First-principles data

MoSSe, 2D sheet, under an in-plane biaxial strain of +1% by GFN1-xTB (tight binding) → energy relative to the unstrained cell 1.974 meV/atom, mean in-plane stress, positive in tension 0.971 N/m
PbGe (lead germanide) (F-43m), +1.6% strain applied along the [111] axis by PET-OMAD-S (machine-learned potential) → energy relative to the unstrained cell 0.889 meV/atom, uniaxial stress, positive in tension 0.582 GPa
Cs2O (caesium oxide) (R-3m), -1.5% strain applied along the [1-100] axis by PBE → energy relative to the unstrained cell 0.526 meV/atom, uniaxial stress, positive in tension -0.252 GPa
beta-Ti3Au (Pm-3n), ε_biax = +1.6% in the (001) plane by PET-MAD-S 1.6 (machine-learned potential) → energy relative to the unstrained cell 7.038 meV/atom, mean in-plane stress, positive in tension 4.182 GPa
Fe4Co3Ni (Im-3m), +2% uniaxial strain along [111] by PET-OMat-S (machine-learned potential) → energy relative to the unstrained cell 3.858 meV/atom, uniaxial stress, positive in tension 5.241 GPa
CuAu-I-type PtMn, +3% strain applied along the [001] axis by PET-OMat-S (machine-learned potential) (remark: doubtful: it relaxed to a cell whose proportions differ from the given one's by over 8%) → energy relative to the unstrained cell 4.846 meV/atom, uniaxial stress, positive in tension 3.408 GPa
Cr2Te3 (chromium(III) telluride) (R-3), ε_biax = +0.5% in the (11-20) plane by MACE-MPA-0 (machine-learned potential) → energy relative to the unstrained cell 0.304 meV/atom, mean in-plane stress, positive in tension 0.375 GPa
ordered Ta0.75Nb0.25S2 (Pmm2), ε_biax = -0.5% in the (010) plane by PBE+D3(BJ) → energy relative to the unstrained cell 0.976 meV/atom, mean in-plane stress, positive in tension -1.389 GPa
CdZnSeS (Pmm2), ε_biax = -2% in the (001) plane by MACE-MPA-0 (machine-learned potential) → energy relative to the unstrained cell 3.489 meV/atom, mean in-plane stress, positive in tension -1.161 GPa
BaCaTi2O6 (barium calcium titanium oxide) (P4/mmm), (001) in-plane biaxial strain of +3%, no out-of-plane cell relaxation by PBEsol (remark: doubtful) → energy relative to the unstrained cell 26.31 meV/atom
HfZrSnSiO8 (Pmmm), under +4.5% shear between [010] and [100] by PBEsol → energy relative to the unstrained cell 9.879 meV/atom, shear stress 6.160 GPa
ScAl3O6 (scandium aluminum oxide) (R3), ε_biax = -1.5% in the (0001) plane by MACE-MPA-0 (machine-learned potential) → energy relative to the unstrained cell 6.494 meV/atom, mean in-plane stress, positive in tension -7.487 GPa